DFT results

With DFT-LDA, we obtain for ordered TaNi2Al1.5Ga1.5 [No. 139] an electronic density of states near the Fermi level (within about 0.4 eV) of 0.420 states/eV per atom.
Calculations on Zn2As2O7 [C2/m] (on the lattice of Mn2As2O7) with PET-OMat-S (machine-learned potential) (remark: without LO-TO splitting) yield a highest optical phonon frequency at Γ of 887 cm-1.
Calculations on RbNaPtC2 [No. 156] with r2SCAN meta-GGA (remark: doubtful) yield a hole effective mass (harmonic mean over directions) of 0.462 m₀.
With GAM, we obtain for ordered In0.6Al0.4P0.4Sb0.6 [No. 160] (remark: without LO-TO splitting) a highest optical phonon frequency at Γ of 403 cm-1.
Calculations on Ca6Te2S3Se [C2] with MS0 (remark: doubtful: it includes the strain energy of another functional's geometry) yield a ΔHf of -2.07 eV atom⁻¹.
Calculations on Rh3In [No. 194] with HSE06 hybrid DFT yield a ΔHf of -0.29 eV atom⁻¹.
Calculations on Au3ZnAl2 [No. 123] with HSE06 hybrid DFT yield a ΔHf of -0.28 eV atom⁻¹.
Calculations on 1T-HfS2 (-4.5% uniaxial strain along [11-20]) with rev-vdW-DF2 yield a lowest optical-branch frequency at the BZ center (negative for an imaginary mode) of 144.7 cm-1, a mean κ_lat (T = 300 K) of 13.46 W m⁻¹ K⁻¹ and a lattice thermal conductivity (κxx + κyy + κzz)/3 at room temperature with one isotope per element of 13.56 W m⁻¹ K⁻¹.
With HSE06 hybrid DFT, we obtain for MgCd3TeS2Se [Pm] a calculated band gap of 1.85 eV.
Calculations on ordered In0.2Ga0.2Al0.6N [No. 160] (-1.5% biaxial strain in the (0001) plane) with r2SCAN meta-GGA yield a strain energy per atom of 7.543 meV atom⁻¹ and a mean in-plane normal stress in the tension-positive convention of -6.855 GPa.
Calculations on AuAs [No. 74] with OFR2 yield a ΔHf of 0.04 eV atom⁻¹.
With DFT-LDA, we obtain for Co4Mn3Fe [No. 229] a total magnetic moment per atom of 2.10 Bohr magnetons per atom.
Calculations on NbTiCN [No. 160] (at 7.5 GPa) with WC yield an electronic density of states near the Fermi level (within about 0.2 eV) of 0.340 states/eV per atom and an average Fermi velocity of 6.397 10⁵ m/s.
Calculations on 1T-VSe2 (+1.6% biaxial strain in the (0001) plane) with MN15-L yield an electronic density of states near the Fermi level (within about 0.2 eV) of 0.475 states/eV per atom, an average Fermi velocity of 1.866 10⁵ m/s, a near-EF spin polarization of 86.53 % and a largest on-site spin moment of 1.666 Bohr magnetons.
Calculations on CuGa3As2Se2 [No. 115] (at 3 GPa) with PET-MAD-S 1.6 (machine-learned potential) yield a lowest optical-branch frequency at the BZ center (negative for an imaginary mode) of 56.60 cm-1.
With optB88-vdW, we obtain for Li2AlInSeS3 [P1] (remark: doubtful: it includes the strain energy of another functional's geometry) an alloy formation enthalpy from the C2 parent compounds Li2Al2SeS3 and Li2In2SeS3 of -0.479 meV atom⁻¹.
With DFT (PBEsol), we obtain for RuNiCu2Al4 [No. 47] a lowest optical-branch frequency at the BZ center (negative for an imaginary mode) of 106.6 cm-1, an electron-phonon coupling constant λ of 0.350 and an electronic mean free path ℓ at room temperature of 12.23 nm.
Calculations on InGa5As3Sb3 [P3m1] (+0.8% biaxial strain in the (0001) plane) with r2SCAN meta-GGA yield a cell volume per atom of 27.1 A^3/atom.
With mBEEF, we obtain for Zr3MoPt2 [No. 123] an electronic density of states near the Fermi level (within about 0.2 eV) of 0.805 states/eV per atom.
Calculations on MgYSn2 [No. 123] (+1.5% shear strain between [001] and [110]) with PET-OMat-S (machine-learned potential) yield a strain energy per atom of 0.428 meV atom⁻¹ and a stress in shear of 0.362 GPa.
With r2SCANh, we obtain for YZr2NbO8 [No. 82] a calculated band gap of 4.77 eV.
With MACE-MPA-0 (machine-learned potential), we obtain for ZnTl2SnAs4 [No. 121] an elastic stiffness coefficient c44 of 21.95 GPa, a ν (Hill average) of 0.354, a speed of sound (longitudinal, polycrystalline) of 3.352 km/s, a polycrystalline shear wave velocity of 1.591 km/s and a Debye temperature from elastic constants of 174.1 K.
With HSE06 hybrid DFT, we obtain for CoZn3Te4 [P-42m] a calculated band gap of 2.22 eV.
Calculations on B4PAs2Sb [No. 160] (-0.5% biaxial strain in the (11-20) plane) with GFN1-xTB (tight binding) yield a lowest optical-branch frequency at the BZ center (negative for an imaginary mode) of 77.46 cm-1.
Calculations on K3AuS2 [No. 167] with DFT-LDA yield a conduction-band effective mass of 0.49 m₀.
Calculations on K3Ga3SeS2Te3 [No. 1] with HSE06+D3(BJ) yield a ΔHf of -0.95 eV atom⁻¹.
With HSE06+D3(BJ), we obtain for Bi3SbSe6 [No. 160] a cell volume per atom of 26.8 A^3/atom.
With HSE06 hybrid DFT, we obtain for CaSiAs2 [No. 122] a crystallographic density Dx of 3.747 g/cc, an average distance from each atom to its closest neighbor of 2.492 Å, an a-axis length of 6.816 Å, a cell parameter along the c axis of 8.318 Å and a mean bond length between the Ca site and its 4 nearest neighbours of 2.972 Å.
Calculations on ordered In0.5Ga0.25Al0.25P [No. 156] (at 4 GPa) with PBEsol+SOC yield a lowest optical-branch frequency at the BZ center (negative for an imaginary mode) of 41.25 cm-1.
Calculations on Sr4ZnIn [P4/mmm] (-1.2% uniaxial strain along [001]) with HSE06 hybrid DFT yield a lowest optical-branch frequency at the BZ center (negative for an imaginary mode) of 35.69 cm-1.
With rVV10, we obtain for Sn2PtSe6 [No. 162] (-0.75% biaxial strain in the (0001) plane) a cell volume per atom of 25.7 A^3/atom.
With r2SCAN meta-GGA, we obtain for Rb2ZnCdOSe2 [No. 8] a conduction-band effective mass of 0.23 m₀.